Crystal & Symmetry & Theory & Remark & Result \\
\hline
TaNb2Al & P4/mmm & r2SCAN+SOC & doubtful & Fermi-surface average of vF 3.322 10⁵ m/s \\
IrRh & Pmmn & v2-sregTM & doubtful & Fermi-surface average of vF 4.577 10⁵ m/s \\
hcp cobalt & - & r2SCAN & doubtful & Fermi-surface average of vF 3.618 10⁵ m/s \\
L12 Fe3Ni & - & WC & doubtful & Fermi-surface average of vF 2.416 10⁵ m/s \\
tantalum monoboride & Cmcm & r2SCAN & doubtful & Fermi-surface average of vF 6.347 10⁵ m/s \\
L12 AgCu3 & Pm-3m & WC & doubtful & Fermi-surface average of vF 8.428 10⁵ m/s \\
L12 VPd3 & - & r2SCAN & - & Fermi-surface average of vF 2.628 10⁵ m/s; largest atomic spin magnetic moment 1.648 Bohr magnetons \\
BaGa & P63/mmc & BEEF-vdW & doubtful & Fermi-surface average of vF 3.448 10⁵ m/s \\
Co2ZnSi & Fm-3m & r2SCAN & - & Fermi-surface average of vF 2.697 10⁵ m/s \\
Nb3In & P4/mmm & optB86b-vdW & doubtful & Fermi-surface average of vF 3.110 10⁵ m/s \\
SrPd2In & R-3m & HSE06 & doubtful & Fermi-surface average of vF 8.112 10⁵ m/s \\
Ti2MoNi & P4/mmm & v2-sregTM & doubtful & Fermi-surface average of vF 2.895 10⁵ m/s \\